* rhombohedral TaCoCa$_2$O$_6$ (R$\bar{3}$), element: Co: r²SCAN+U main component V$_{zz}$ of the cobalt EFG tensor -0.46 10²¹ V/m², cobalt quadrupole asymmetry parameter 0.00, quadrupolar coupling constant (C$_Q$) of ⁵⁹Co 4.64 MHz, highest ⁵⁹Co nuclear quadrupole resonance (NQR) frequency 0.99 MHz